{"compound": "marcasite-type RuN2", "system": "+3% [001] uniaxial strain", "method": "DFT (r2SCAN)", "largest N–ligand distance in the first coordination shell [Å]": 1.329, "mean transverse strain ε_trans [%]": -0.554}